Within r2SCAN, an Al–Si defect pair (Al$_{\mathrm{Si}}$–Si$_{\mathrm{Hf}}$) in HfSiO$_{4}$ (space group I4$_{1}$/amd, tetragonal) (charge state -2, C1 symmetry) is found to have an interatomic distance d_Al–O from the defect Al, averaged over 4 adjacent O atoms of 1.731 Å and a total spin magnetic moment of 1 μB.